When monoclinic Ti2Mo5(100) surface (C2/m) (t_film = 9.8 Å) is calculated with PBE, the density of states within about 0.2 eV of the Fermi level is 0.934 states/eV per atom.
We ran PBEsol on orthorhombic RuAsN(100) surface (Pmn2_1) (t_film = 5.7 Å) and found that its density of states within about 0.2 eV of the Fermi level is 0.379 states/eV per atom.
When a (010) film of W2GeSi3 (about 12 Å thick ({110} on the underlying tetragonal axes), with Pd for the outermost Ge) is calculated with PBE, the density of states within about 0.2 eV of the Fermi level is 0.484 states/eV per atom.
When tetragonal SrNi2As2(100) surface (I4/mmm) (t_film = 4.2 Å) is calculated with PBE, the density of states within about 0.2 eV of the Fermi level is 0.751 states/eV per atom.
When the (100) surface of SrCu2O3 (Pmmn) (5.9 Å film) is calculated with AM05, the density of states within about 0.2 eV of the Fermi level is 0.570 states/eV per atom.
When tetragonal LaRu2Si2 (I4/mmm) is calculated with PBE, the density of states within about 0.2 eV of the Fermi level is 0.451 states/eV per atom.
When orthorhombic FeCoB(010) surface (Ima2) (t_film = 5.0 Å) is calculated with PBE, the density of states within about 0.2 eV of the Fermi level is 0.847 states/eV per atom, the spin polarisation near the Fermi level is -49.67 % and the largest spin moment on one atom is 2.538 μB.
We ran rev-vdW-DF2 on tetragonal ordered Hf0.5Ti0.5C (P4/mmm) and found that its density of states within about 0.2 eV of the Fermi level is 0.149 states/eV per atom.
We ran LDA on orthorhombic CoNi2Si6(110) surface (Immm) (t_film = 12.3 Å) and found that its density of states within about 0.2 eV of the Fermi level is 0.196 states/eV per atom.
We ran PBE on rhombohedral CaMgGe2Si2(11-20) surface (R3m) (t_film = 5.8 Å) and found that its density of states within about 0.2 eV of the Fermi level is 0.526 states/eV per atom.
We ran PBEsol on the (11-20) surface of 6R-CaSi2 (R-3m) (3.8 Å film) and found that its density of states within about 0.2 eV of the Fermi level is 0.471 states/eV per atom.
We ran PBE on trigonal Ti2CN(10-10) surface (P-3m1) (t_film = 5.2 Å) and found that its density of states within about 0.2 eV of the Fermi level is 0.769 states/eV per atom.
We ran vdW-DF-cx on hexagonal RuPt(11-20) surface (P-6m2) (t_film = 5.5 Å) and found that its density of states within about 0.2 eV of the Fermi level is 1.762 states/eV per atom.
We ran LDA on ε-TaN(10-10) surface (P-62m) (t_film = 12.0 Å) and found that its density of states within about 0.2 eV of the Fermi level is 0.339 states/eV per atom.
When the (001) surface of TiGeSi (C2/c) (6.5 Å film) is calculated with PBEsol, the density of states within about 0.2 eV of the Fermi level is 0.977 states/eV per atom.
When a freestanding sheet of vulcanite (CuTe) (3-layer stack) is calculated with PBEsol+D3(BJ), the density of states within about 0.2 eV of the Fermi level is 0.352 states/eV per atom.